Simulation summary

r2SCAN+rVV10 predicts that triclinic C₂₄H₁₆Cl₂Cu₂N₂O₂ (space group P1̄, No. 2) has an elastic modulus c24 of -1.3 GPa, an elastic modulus c25 of -1.4 GPa, an elastic modulus c26 of -3.5 GPa, an elastic modulus c34 of 5.7 GPa, an elastic modulus c35 of -10.3 GPa and an elastic modulus c36 of -4.0 GPa.
DFT (r2SCAN) gives HfCoCuSn (space group F-43m) an elastic modulus c11 of 180 GPa, an elastic modulus c12 of 137 GPa and an elastic modulus c44 of 81.7 GPa.
DFT (r2SCAN) predicts that Ca3Zn2In (space group Cmmm) has an elastic modulus c44 of 36.6 GPa, an elastic modulus c55 of 38.8 GPa and an elastic modulus c66 of 10.0 GPa.
DFT (r2SCAN) predicts that orthorhombic IrCeGe (space group Pnma, No. 62) has an elastic modulus c11 of 152 GPa, an elastic modulus c12 of 76.7 GPa, an elastic modulus c13 of 97.6 GPa, an elastic modulus c22 of 192 GPa, an elastic modulus c23 of 135 GPa and an elastic modulus c33 of 198 GPa.
DFT (r2SCAN) gives Y3Rh2Si4 (space group C2/m) an elastic modulus c44 of 64.2 GPa, an elastic modulus c55 of 54.0 GPa, an elastic modulus c66 of 91.7 GPa, an elastic modulus c15 of 15.0 GPa, an elastic modulus c25 of 0.0 GPa and an elastic modulus c35 of -25.9 GPa.
DFT (r2SCAN) gives orthorhombic Al₂GaIrSc₃Ge₂ (space group Amm2, No. 38) an elastic modulus c11 of 226 GPa, an elastic modulus c12 of 71.6 GPa, an elastic modulus c13 of 74.3 GPa, an elastic modulus c22 of 203 GPa, an elastic modulus c23 of 56.8 GPa and an elastic modulus c33 of 202 GPa.
DFT (r2SCAN) predicts that Y6AgGa5 (space group Cmmm) has an elastic modulus c44 of 52.6 GPa, an elastic modulus c55 of 53.6 GPa and an elastic modulus c66 of 19.9 GPa.
DFT (r2SCAN) predicts that cubic Mn (space group P4₁32, No. 213) has an elastic modulus c11 of 150 GPa, an elastic modulus c12 of 28.4 GPa and an elastic modulus c44 of 78.7 GPa.
DFT (r2SCAN) predicts that Ca6Ag2Zn (space group Fmmm) has an elastic modulus c44 of 14.9 GPa, an elastic modulus c55 of 16.5 GPa and an elastic modulus c66 of 14.8 GPa.
DFT (r2SCAN) predicts that HfCuZn (space group P-6m2) has an elastic modulus c11 of 238 GPa, an elastic modulus c12 of 83.1 GPa, an elastic modulus c13 of 102 GPa, an elastic modulus c33 of 128 GPa and an elastic modulus c44 of 44.3 GPa.
r2SCAN+rVV10 gives monoclinic ZrY₂Cs₂Se₆ (space group C2/m, No. 12) an elastic modulus c44 of 16.0 GPa, an elastic modulus c55 of 15.1 GPa, an elastic modulus c66 of 26.2 GPa, an elastic modulus c15 of -7.5 GPa, an elastic modulus c25 of 6.7 GPa and an elastic modulus c35 of -0.7 GPa.
r2SCAN+U gives triclinic Fe₉Ca₄O₁₇ (space group P1, No. 1) an elastic modulus c44 of 49.4 GPa, an elastic modulus c55 of 48.4 GPa, an elastic modulus c66 of 58.2 GPa, an elastic modulus c14 of 0.1 GPa, an elastic modulus c15 of 0.6 GPa and an elastic modulus c16 of 1.6 GPa.
r2SCAN+rVV10 predicts that monoclinic ordered Y₂SbTe₀.₅Se₀.₅ (space group P2/m, No. 10) has an elastic modulus c11 of 121 GPa, an elastic modulus c12 of 34.8 GPa, an elastic modulus c13 of 51.8 GPa, an elastic modulus c22 of 122 GPa, an elastic modulus c23 of 51.8 GPa and an elastic modulus c33 of 106 GPa.
DFT (r2SCAN) predicts that tetragonal Zn₄Zr₅Si₄ (space group I4/m, No. 87) has an elastic modulus c16 of -2.8 GPa.
DFT (r2SCAN) predicts that hexagonal InV₃C₂ (space group P6₃/mmc, No. 194) has an elastic modulus c11 of 367 GPa, an elastic modulus c12 of 71.0 GPa, an elastic modulus c13 of 99.6 GPa, an elastic modulus c33 of 337 GPa and an elastic modulus c44 of 123 GPa.
DFT (r2SCAN) predicts that monoclinic ordered Sc₂Se₀.₅S₂.₅ (space group C2/m, No. 12) has an elastic modulus c11 of 140 GPa, an elastic modulus c12 of 31.9 GPa, an elastic modulus c13 of 32.8 GPa, an elastic modulus c22 of 138 GPa, an elastic modulus c23 of 30.4 GPa and an elastic modulus c33 of 78.0 GPa.
DFT (r2SCAN) predicts that Mg2GaCrN4 (space group Pmn21) has an elastic modulus c11 of 280 GPa, an elastic modulus c12 of 108 GPa, an elastic modulus c13 of 98.6 GPa, an elastic modulus c22 of 262 GPa, an elastic modulus c23 of 108 GPa and an elastic modulus c33 of 237 GPa.
DFT (r2SCAN) gives orthorhombic Pt₆Pd₅Mn (space group Immm, No. 71) an elastic modulus c44 of 75.5 GPa, an elastic modulus c55 of 106 GPa and an elastic modulus c66 of 79.0 GPa.
r2SCAN+U predicts that triclinic Mn₂Ca₂O₇ (space group P1̄, No. 2) has an elastic modulus c24 of 0.9 GPa, an elastic modulus c25 of -4.8 GPa, an elastic modulus c26 of -22.1 GPa, an elastic modulus c34 of -12.2 GPa, an elastic modulus c35 of 3.4 GPa and an elastic modulus c36 of -14.1 GPa.
DFT (r2SCAN) predicts that monoclinic Zn₃Mg₆Sr (space group P2₁/m, No. 11) has an elastic modulus c11 of 70.0 GPa, an elastic modulus c12 of 27.4 GPa, an elastic modulus c13 of 23.6 GPa, an elastic modulus c22 of 86.0 GPa, an elastic modulus c23 of 24.0 GPa and an elastic modulus c33 of 68.1 GPa.
DFT (r2SCAN) predicts that cubic Cu₄₄Sr₇As₂₃ (space group Fm3̄m, No. 225) has an elastic modulus c11 of 152 GPa, an elastic modulus c12 of 68.3 GPa and an elastic modulus c44 of 31.1 GPa.
r2SCAN+U predicts that Ni2PdO4 (space group Cmmm) has an elastic modulus c11 of 193 GPa, an elastic modulus c12 of 87.9 GPa, an elastic modulus c13 of 98.2 GPa, an elastic modulus c22 of 253 GPa, an elastic modulus c23 of 90.9 GPa and an elastic modulus c33 of 325 GPa.
DFT (r2SCAN) predicts that tetragonal Sc₅BS₄ (space group I4/m, No. 87) has an elastic modulus c16 of 13.4 GPa.
r2SCAN+U gives Bi2NiMnO6 (space group C2/c) an elastic modulus c44 of 73.1 GPa, an elastic modulus c55 of 72.5 GPa, an elastic modulus c66 of 72.4 GPa, an elastic modulus c15 of 6.3 GPa, an elastic modulus c25 of 7.7 GPa and an elastic modulus c35 of -7.9 GPa.
r2SCAN+rVV10 gives monoclinic PtMnSe₄ (space group P2/m, No. 10) an elastic modulus c46 of 8.7 GPa.
DFT (r2SCAN) gives triclinic AuSrF₆ (space group P1̄, No. 2) an elastic modulus c24 of 4.5 GPa, an elastic modulus c25 of -8.3 GPa, an elastic modulus c26 of -1.5 GPa, an elastic modulus c34 of 15.5 GPa, an elastic modulus c35 of -8.6 GPa and an elastic modulus c36 of 1.3 GPa.
DFT (r2SCAN) predicts that orthorhombic Ti₂ScSb (space group Cmcm, No. 63) has an elastic modulus c11 of 134 GPa, an elastic modulus c12 of 60.0 GPa, an elastic modulus c13 of 95.7 GPa, an elastic modulus c22 of 171 GPa, an elastic modulus c23 of 64.9 GPa and an elastic modulus c33 of 128 GPa.
r2SCAN+U predicts that monoclinic CoZnCa₃O₆ (space group C2/c, No. 15) has an elastic modulus c11 of 242 GPa, an elastic modulus c12 of 77.8 GPa, an elastic modulus c13 of 115 GPa, an elastic modulus c22 of 233 GPa, an elastic modulus c23 of 90.0 GPa and an elastic modulus c33 of 211 GPa.
r2SCAN+rVV10 gives monoclinic C₄H₁₄Br₄N₂Pd (space group P2₁/c, No. 14) an elastic modulus c11 of 43.0 GPa, an elastic modulus c12 of 11.0 GPa, an elastic modulus c13 of 17.6 GPa, an elastic modulus c22 of 27.7 GPa, an elastic modulus c23 of 15.2 GPa and an elastic modulus c33 of 26.8 GPa.
DFT (r2SCAN) predicts that tetragonal AuMn₇N₂ (space group P4/mmm, No. 123) has an elastic modulus c11 of 276 GPa, an elastic modulus c12 of 66.8 GPa, an elastic modulus c13 of 70.1 GPa, an elastic modulus c33 of 278 GPa, an elastic modulus c44 of 86.7 GPa and an elastic modulus c66 of 85.5 GPa.
DFT (r2SCAN) gives tetragonal Sc₅Si₂As (space group I4/mcm, No. 140) an elastic modulus c11 of 183 GPa, an elastic modulus c12 of 30.3 GPa, an elastic modulus c13 of 68.5 GPa, an elastic modulus c33 of 107 GPa, an elastic modulus c44 of 64.2 GPa and an elastic modulus c66 of 52.4 GPa.
DFT (r2SCAN) gives monoclinic SrPtP₂O₈ (space group C2/m, No. 12) an elastic modulus c46 of -23.1 GPa.